First-principles data

| crystal | system | theory | remark | equilibrium S-H bond length, charge state 0 [Å] | ν̃_harm(S-H), charge state 0 [1/cm] | anharmonic ν̃(S–H) stretch, charge state 0 [1/cm] | harmonic ν(S-D) at q = 0 [1/cm] | anharmonic fundamental S–²H stretch wavenumber, charge state 0 [1/cm] |
|---|---|---|---|---|---|---|---|---|
| interface between SiO2 and Si(001) in model 3 | Si dangling bond (backed by three Si, a centre of the Pb family) with added SH near the interface, 0.9 Å into the Si from interface 1 | r2SCAN meta-GGA | one site in one model; this method missed its lab check | 1.346 | 2652 | 2556 | 1904 | 1854 |
| (001) silicon with a Si4O5N2 overlayer | Si dangling bond (backed by three Si, a model of the Pb1 centre) with added SH near the interface, 1.1 Å into the Si from interface 2 | r2SCAN meta-GGA | one site in one model; this method missed its lab check | 1.336 | 2702 | 2594 | 1940 | 1885 |